Compound, Space group, Case, Theory, Surface formation energy [J m⁻²]
ordered CdSe0.2S0.8, R3m, (11-20) slab, r2SCAN+rVV10, 0.55
LaPdSb2, P4/nmm, (001) slab, r²SCAN, 0.90